Calculated properties

Calculations on intermetallic W4CoAl3 [Cm, no. 8] with PET-OMat-S (machine-learned potential) yield a volume of 15.0 Å³ per atom.